Relaxed structures from a DFT study of a neutral As atom on Si's site in H-covered 3C-SiC(001)-2×1

They can include metastable forms and reference structures, such as a clean host or a free molecule. Learned potentials proposed many of the starting structures, and made any amorphous part.

A slab (AsC112H32Si111, net moment 1 μB), relaxed in r2SCAN+rVV10 with the first 48 atoms held:
256
Lattice="12.311 0 0 0 12.311 0 0 0 30" pbc="T T F"
H 0.355 1.539 6
H 2.723 1.539 6
H 6.511 1.539 6
H 8.878 1.539 6
H 0.355 4.617 6
H 2.723 4.617 6
H 6.511 4.617 6
H 8.878 4.617 6
H 0.355 7.694 6
H 2.723 7.694 6
H 6.511 7.694 6
H 8.878 7.694 6
H 0.355 10.772 6
H 2.723 10.772 6
H 6.511 10.772 6
H 8.878 10.772 6
C 0.739 1.539 7.01
C 2.339 1.539 7.01
C 6.894 1.539 7.01
C 8.494 1.539 7.01
C 0.739 4.617 7.01
C 2.339 4.617 7.01
C 6.894 4.617 7.01
C 8.494 4.617 7.01
C 0.739 7.694 7.01
C 2.339 7.694 7.01
C 6.894 7.694 7.01
C 8.494 7.694 7.01
C 0.739 10.772 7.01
C 2.339 10.772 7.01
C 6.894 10.772 7.01
C 8.494 10.772 7.01
Si 0 0 7.913
Si 3.078 0 7.913
Si 6.156 0 7.913
Si 9.233 0 7.913
Si 0 3.078 7.913
Si 3.078 3.078 7.913
Si 6.156 3.078 7.913
Si 9.233 3.078 7.913
Si 0 6.156 7.913
Si 3.078 6.156 7.913
Si 6.156 6.156 7.913
Si 9.233 6.156 7.913
Si 0 9.233 7.913
Si 3.078 9.233 7.913
Si 6.156 9.233 7.913
Si 9.233 9.233 7.913
C 4.617 0 8.931
C 10.772 0 8.93
C 4.617 3.077 8.932
C 10.772 3.078 8.931
C 4.617 6.156 8.934
C 10.772 6.156 8.932
C 4.617 9.234 8.932
C 10.772 9.233 8.931
C 1.539 0 9.148
C 7.694 0 9.148
C 1.54 3.078 9.148
C 7.691 3.074 9.148
C 1.54 6.155 9.15
C 1.54 9.233 9.148
C 7.691 9.237 9.148
C 7.692 6.156 9.151
Si 4.614 1.535 10.108
Si 10.774 1.537 10.107
Si 4.594 4.612 10.09
Si 7.717 4.611 10.146
Si 10.778 4.616 10.104
Si 4.594 7.699 10.09
Si 7.718 7.7 10.146
Si 10.778 7.695 10.104
Si 4.614 10.776 10.108
Si 10.774 10.774 10.107
Si 1.538 1.538 10.161
Si 7.698 1.536 10.162
Si 1.534 4.615 10.159
Si 1.534 7.696 10.159
Si 1.538 10.773 10.161
Si 7.697 10.775 10.162
C 3.106 1.539 11.22
C 6.128 1.537 11.218
C 9.262 1.539 11.22
C 12.283 1.539 11.219
C 3.106 4.615 11.222
C 6.131 4.583 11.198
C 9.264 4.615 11.22
C 12.283 4.616 11.221
C 3.106 7.696 11.222
C 6.131 7.729 11.198
C 9.264 7.696 11.22
C 12.283 7.695 11.221
C 3.106 10.773 11.22
C 6.128 10.775 11.218
C 9.262 10.772 11.22
C 12.283 10.772 11.219
Si 3.096 0 12.307
Si 6.136 0 12.31
Si 9.256 0 12.307
Si 12.291 0 12.306
Si 6.138 3.05 12.321
Si 3.094 3.073 12.307
Si 9.258 3.073 12.307
Si 12.292 3.075 12.306
Si 3.069 6.156 12.294
As 6.134 6.156 12.306
Si 9.281 6.155 12.294
Si 12.291 6.155 12.304
Si 3.094 9.238 12.307
Si 9.258 9.238 12.307
Si 12.292 9.236 12.306
Si 6.138 9.262 12.321
C 1.539 0 13.384
C 4.617 0 13.414
C 7.695 0 13.384
C 10.773 0 13.414
C 1.539 3.077 13.385
C 4.617 3.077 13.415
C 7.696 3.076 13.386
C 10.773 3.077 13.415
C 1.536 6.156 13.388
C 4.583 6.156 13.439
C 7.727 6.156 13.411
C 10.774 6.156 13.418
C 1.539 9.234 13.385
C 4.617 9.234 13.415
C 7.696 9.235 13.386
C 10.773 9.234 13.415
Si 1.538 1.538 14.486
Si 4.616 1.533 14.499
Si 7.697 1.534 14.491
Si 10.774 1.537 14.494
Si 1.536 4.613 14.487
Si 4.612 4.594 14.515
Si 7.7 4.593 14.508
Si 10.775 4.614 14.495
Si 1.536 7.699 14.487
Si 4.612 7.717 14.515
Si 7.7 7.719 14.508
Si 10.775 7.697 14.495
Si 1.538 10.774 14.486
Si 4.616 10.778 14.499
Si 7.697 10.778 14.491
Si 10.774 10.774 14.494
C 3.08 1.538 15.58
C 6.153 1.538 15.58
C 9.238 1.538 15.58
C 12.308 1.539 15.579
C 3.078 4.617 15.582
C 6.153 4.616 15.581
C 9.24 4.616 15.582
C 12.308 4.616 15.58
C 3.078 7.695 15.582
C 6.153 7.695 15.581
C 9.24 7.695 15.582
C 12.308 7.695 15.58
C 3.08 10.773 15.58
C 6.153 10.773 15.58
C 9.238 10.773 15.58
C 12.308 10.773 15.579
Si 3.089 0 16.669
Si 6.144 0 16.67
Si 9.247 0 16.669
Si 12.299 0 16.667
Si 3.088 3.074 16.671
Si 6.144 3.072 16.673
Si 9.247 3.074 16.671
Si 12.3 3.076 16.667
Si 3.089 6.156 16.671
Si 6.144 6.156 16.673
Si 9.247 6.155 16.671
Si 12.299 6.156 16.667
Si 3.088 9.237 16.671
Si 6.144 9.239 16.673
Si 9.247 9.237 16.671
Si 12.3 9.235 16.667
C 1.539 0 17.732
C 7.695 0 17.732
C 1.538 3.078 17.733
C 7.695 3.077 17.733
C 1.539 6.156 17.732
C 7.695 6.156 17.732
C 1.538 9.234 17.732
C 7.695 9.234 17.733
C 4.617 0 17.786
C 10.773 0 17.786
C 4.617 3.078 17.786
C 10.773 3.078 17.786
C 4.617 6.156 17.786
C 10.773 6.156 17.786
C 4.616 9.234 17.786
C 10.773 9.234 17.786
Si 1.539 1.538 18.8
Si 7.695 1.538 18.801
Si 1.539 4.616 18.8
Si 7.695 4.616 18.801
Si 1.539 7.695 18.8
Si 7.695 7.695 18.801
Si 1.539 10.773 18.8
Si 7.695 10.773 18.801
Si 4.617 1.538 18.896
Si 10.773 1.538 18.895
Si 4.617 4.616 18.896
Si 10.773 4.616 18.895
Si 4.617 7.695 18.896
Si 10.773 7.695 18.895
Si 4.617 10.773 18.896
Si 10.773 10.773 18.895
C 0.021 1.539 19.938
C 3.058 1.539 19.938
C 6.176 1.539 19.938
C 9.214 1.539 19.938
C 0.021 4.617 19.938
C 3.058 4.617 19.937
C 6.176 4.617 19.937
C 9.214 4.617 19.937
C 0.021 7.694 19.937
C 3.058 7.694 19.937
C 6.176 7.694 19.937
C 9.214 7.695 19.937
C 0.021 10.772 19.938
C 3.058 10.772 19.938
C 6.176 10.772 19.938
C 9.214 10.772 19.938
Si 0.349 0 20.976
Si 2.73 0 20.976
Si 6.504 0 20.976
Si 8.886 0 20.976
Si 0.349 3.078 20.976
Si 2.73 3.078 20.975
Si 6.504 3.078 20.976
Si 8.886 3.078 20.975
Si 0.349 6.156 20.975
Si 2.73 6.156 20.975
Si 6.504 6.156 20.975
Si 8.885 6.156 20.975
Si 0.349 9.233 20.975
Si 2.73 9.233 20.975
Si 6.504 9.233 20.975
Si 8.886 9.233 20.975
H 3.443 0 22.279
H 5.79 0 22.278
H 9.599 0 22.279
H 11.947 0 22.279
H 3.444 3.079 22.278
H 5.79 3.079 22.278
H 9.599 3.079 22.278
H 11.946 3.078 22.279
H 3.444 6.156 22.278
H 5.79 6.155 22.278
H 9.599 6.156 22.278
H 11.946 6.156 22.278
H 3.444 9.232 22.278
H 5.79 9.232 22.278
H 9.6 9.232 22.278
H 11.947 9.233 22.278

A slab (AsC112H31Si111), relaxed in r2SCAN+rVV10 with the first 48 atoms held:
255
Lattice="12.311 0 0 0 12.311 0 0 0 30" pbc="T T F"
H 0.355 1.539 6
H 2.723 1.539 6
H 6.511 1.539 6
H 8.878 1.539 6
H 0.355 4.617 6
H 2.723 4.617 6
H 6.511 4.617 6
H 8.878 4.617 6
H 0.355 7.694 6
H 2.723 7.694 6
H 6.511 7.694 6
H 8.878 7.694 6
H 0.355 10.772 6
H 2.723 10.772 6
H 6.511 10.772 6
H 8.878 10.772 6
C 0.739 1.539 7.01
C 2.339 1.539 7.01
C 6.894 1.539 7.01
C 8.494 1.539 7.01
C 0.739 4.617 7.01
C 2.339 4.617 7.01
C 6.894 4.617 7.01
C 8.494 4.617 7.01
C 0.739 7.694 7.01
C 2.339 7.694 7.01
C 6.894 7.694 7.01
C 8.494 7.694 7.01
C 0.739 10.772 7.01
C 2.339 10.772 7.01
C 6.894 10.772 7.01
C 8.494 10.772 7.01
Si 0 0 7.913
Si 3.078 0 7.913
Si 6.156 0 7.913
Si 9.233 0 7.913
Si 0 3.078 7.913
Si 3.078 3.078 7.913
Si 6.156 3.078 7.913
Si 9.233 3.078 7.913
Si 0 6.156 7.913
Si 3.078 6.156 7.913
Si 6.156 6.156 7.913
Si 9.233 6.156 7.913
Si 0 9.233 7.913
Si 3.078 9.233 7.913
Si 6.156 9.233 7.913
Si 9.233 9.233 7.913
C 4.617 0 8.925
C 10.772 0 8.925
C 4.617 3.078 8.925
C 10.772 3.078 8.925
C 4.617 6.155 8.925
C 10.772 6.155 8.925
C 4.617 9.233 8.925
C 10.772 9.233 8.925
C 1.539 0 9.146
C 7.694 0 9.146
C 1.539 3.078 9.146
C 7.694 3.078 9.146
C 1.539 6.155 9.146
C 7.694 6.155 9.146
C 1.539 9.233 9.146
C 7.694 9.233 9.146
Si 4.617 1.539 10.098
Si 10.772 1.539 10.098
Si 4.617 4.617 10.098
Si 10.772 4.617 10.098
Si 4.617 7.694 10.098
Si 10.772 7.694 10.098
Si 4.617 10.772 10.098
Si 10.772 10.772 10.098
Si 1.539 1.539 10.155
Si 7.694 1.539 10.156
Si 1.539 4.617 10.155
Si 7.694 4.617 10.156
Si 1.539 7.694 10.155
Si 7.694 7.694 10.156
Si 1.539 10.772 10.155
Si 7.694 10.772 10.156
C 3.108 1.539 11.211
C 6.125 1.539 11.211
C 9.263 1.539 11.211
C 12.281 1.539 11.211
C 3.108 4.617 11.211
C 6.125 4.617 11.211
C 9.263 4.617 11.211
C 12.281 4.617 11.211
C 3.108 7.694 11.211
C 6.125 7.694 11.211
C 9.263 7.694 11.211
C 12.281 7.694 11.211
C 3.108 10.772 11.211
C 6.125 10.772 11.211
C 9.263 10.772 11.211
C 12.281 10.772 11.211
Si 3.099 0 12.299
Si 6.134 0 12.299
Si 9.255 0 12.298
Si 12.29 0 12.298
Si 3.099 3.078 12.298
Si 6.134 3.078 12.298
Si 9.255 3.078 12.298
Si 12.29 3.078 12.298
Si 3.099 6.156 12.298
Si 6.134 6.155 12.298
Si 9.255 6.156 12.298
Si 12.29 6.155 12.298
Si 3.099 9.233 12.298
Si 6.134 9.233 12.298
Si 9.255 9.233 12.298
Si 12.29 9.233 12.298
C 1.539 0 13.371
C 4.616 0 13.404
C 7.694 0 13.37
C 10.773 0 13.403
C 1.539 3.078 13.37
C 4.616 3.078 13.404
C 7.694 3.078 13.37
C 10.773 3.078 13.403
C 1.539 6.155 13.37
C 4.616 6.155 13.404
C 7.694 6.155 13.37
C 10.772 6.155 13.403
C 1.539 9.233 13.37
C 4.616 9.233 13.404
C 7.694 9.233 13.37
C 10.772 9.233 13.404
Si 1.539 1.539 14.471
Si 4.617 1.539 14.481
Si 7.694 1.539 14.47
Si 10.773 1.539 14.48
Si 1.538 4.617 14.471
Si 4.616 4.617 14.481
Si 7.694 4.617 14.47
Si 10.772 4.617 14.48
Si 1.538 7.694 14.471
Si 4.616 7.694 14.481
Si 7.694 7.694 14.47
Si 10.772 7.694 14.481
Si 1.539 10.772 14.471
Si 4.616 10.772 14.481
Si 7.694 10.772 14.47
Si 10.773 10.772 14.48
C 3.08 1.539 15.564
C 6.153 1.539 15.563
C 9.237 1.538 15.562
C 12.309 1.539 15.565
C 3.08 4.617 15.564
C 6.152 4.617 15.563
C 9.236 4.617 15.563
C 12.308 4.617 15.565
C 3.08 7.694 15.564
C 6.152 7.694 15.563
C 9.236 7.694 15.563
C 12.308 7.694 15.565
C 3.08 10.771 15.564
C 6.153 10.772 15.563
C 9.237 10.773 15.562
C 12.309 10.772 15.565
Si 9.245 3.077 16.65
Si 9.245 9.234 16.65
Si 3.089 0 16.652
Si 6.144 0 16.651
Si 9.245 0 16.65
Si 12.3 0 16.653
Si 3.089 3.078 16.653
Si 6.145 3.078 16.652
Si 12.3 3.079 16.654
Si 3.088 6.156 16.653
Si 6.142 6.156 16.652
Si 9.243 6.155 16.65
Si 12.299 6.155 16.654
Si 3.089 9.233 16.653
Si 6.145 9.233 16.652
Si 12.3 9.233 16.654
C 1.539 0 17.715
C 7.696 0 17.712
C 1.539 3.079 17.716
C 7.697 3.077 17.711
C 1.538 6.156 17.716
C 7.694 6.156 17.711
C 1.539 9.232 17.716
C 7.697 9.234 17.711
C 4.616 0 17.766
C 10.772 0 17.766
C 4.618 3.079 17.769
C 10.771 3.078 17.768
C 4.615 6.156 17.768
C 10.769 6.155 17.768
C 4.618 9.233 17.769
C 10.771 9.233 17.768
Si 1.539 1.539 18.783
Si 7.696 1.539 18.779
Si 1.538 4.617 18.786
Si 7.69 4.62 18.777
Si 1.538 7.693 18.786
Si 7.69 7.691 18.778
Si 1.539 10.772 18.783
Si 7.696 10.772 18.779
Si 4.616 1.538 18.876
Si 10.772 1.539 18.877
Si 4.615 4.618 18.879
Si 10.769 4.617 18.878
Si 4.615 7.693 18.88
Si 10.769 7.694 18.878
Si 4.616 10.773 18.876
Si 10.772 10.772 18.877
C 0.019 1.538 19.919
C 3.058 1.539 19.919
C 6.176 1.535 19.914
C 9.213 1.539 19.918
C 0.017 4.616 19.919
C 3.057 4.619 19.924
C 6.186 4.6 19.901
C 9.202 4.617 19.921
C 0.016 7.694 19.919
C 3.057 7.692 19.924
C 6.186 7.711 19.901
C 9.202 7.695 19.921
C 0.019 10.772 19.919
C 3.058 10.772 19.919
C 6.176 10.776 19.914
C 9.213 10.772 19.918
Si 8.859 6.156 20.925
Si 0.348 0 20.956
Si 2.73 0 20.957
Si 6.504 0 20.953
Si 8.885 0 20.955
Si 0.347 3.077 20.956
Si 2.729 3.077 20.958
Si 6.5 3.069 20.952
Si 8.879 3.074 20.959
Si 0.342 6.155 20.958
Si 2.73 6.155 20.967
Si 0.347 9.234 20.956
Si 2.729 9.234 20.958
Si 6.5 9.243 20.953
Si 8.88 9.237 20.959
As 6.404 6.156 21.168
H 5.778 3.091 22.25
H 11.912 6.156 22.247
H 3.442 0 22.26
H 5.789 0 22.255
H 9.599 0 22.258
H 11.945 0 22.259
H 3.437 3.076 22.263
H 9.601 3.078 22.257
H 11.945 3.077 22.259
H 3.439 6.156 22.272
H 9.484 6.155 22.272
H 3.438 9.236 22.263
H 5.778 9.221 22.25
H 9.6 9.233 22.258
H 11.945 9.234 22.259
